First-principles data

- LiPd6Pt [No. 225]: DFT (r2SCAN) calculated band gap including spin-orbit coupling 0.00 eV